Computed values

## ScTaN2O [P4mm]
BEEF-vdW results
lowest zone-centre optic mode frequency (negative when imaginary): 71.05 cm^-1

## FeSn2TaO8 [Immm]
MACE-MPA-0 (machine-learned potential) results
remark: not the ground state
lowest zone-centre optic mode frequency (negative when imaginary): 68.36 cm^-1

## KIn6 [Pm-3m]
DFT-LDA results
lowest zone-centre optic mode frequency (negative when imaginary): -42.13 cm^-1

## MnNi2Co [I4/mmm]
GGA-PBEsol results
lowest zone-centre optic mode frequency (negative when imaginary): 192.4 cm^-1

## Hf3TaMn4 [P4/mmm]
MACE-MPA-0 (machine-learned potential) results
lowest zone-centre optic mode frequency (negative when imaginary): 59.54 cm^-1

## Mg3Al2Se6 [R3]
GGA-PBEsol results
lowest zone-centre optic mode frequency (negative when imaginary): 52.23 cm^-1
mean electronic dielectric constant ε_∞: 5.256
static refractive index n(0) averaged over directions: 2.292
signed birefringence (n_ε − n_ω): 0.023

## Co2AuSn [P4/mmm], (100) plane strained biaxially by -1%
PET-OMat-S (machine-learned potential) results
lowest zone-centre optic mode frequency (negative when imaginary): 86.90 cm^-1

## CaZnSSe [R3m]
GGA-PBEsol results
lowest zone-centre optic mode frequency (negative when imaginary): 41.86 cm^-1

## TaIr2In [P4/mmm]
PET-OMat-S (machine-learned potential) results
lowest zone-centre optic mode frequency (negative when imaginary): 84.61 cm^-1

## La5Ga4 [C2/m]
GGA-PBEsol results
lowest zone-centre optic mode frequency (negative when imaginary): -36.07 cm^-1

## Ba4Au2BiP [Pmmm]
GGA-PBEsol results
lowest zone-centre optic mode frequency (negative when imaginary): 29.69 cm^-1

## Pt2Al3 [P-3m1], +1.2% [0001] uniaxial strain
MEAM (force field) results
lowest zone-centre optic mode frequency (negative when imaginary): 137.2 cm^-1